{"compound": "tetragonal Be₂STe", "space_group": "I-42d, no. 122", "method": "GAM", "remark": "doubtful", "electron effective mass m* [m_0]": 0.39}